| formula | system | theory | Bader atomic charge q(Ir) in the electronic ground state [e] | Ir Bader charge (core-hole state, incl. hole charge) [e] |
|---|---|---|---|---|
| Ir(111) (clean surface) | surface Ir atom (bonded to 9 Ir, and to N of the adsorbate; 0.1 Å above the adsorbate-free surface's top heavy atom) beside intact adsorbed aniline, at a coverage of 0.98/nm² | r2SCAN on r2SCAN+rVV10 geometries | 0.09 | -0.06 |